## hydroxylated α-Al$_{2}$O$_{3}$(0001) surface with 15.3 bridging OH groups per nm², Al atom (bonded to 3 H and N, and to O of the surface) of intact adsorbed AlH3(NMe3), θ = 0.73 nm⁻²
HSE06 ΔSCF on r2SCAN+rVV10 geometries results
remark: its lab check passed, but had no case like this; its calibration, in a metal, may not carry over
core-level Al 2p3/2 binding energy (from the vacuum level of the adsorbate-free surface, calibrated to one measured line): 77.34 eV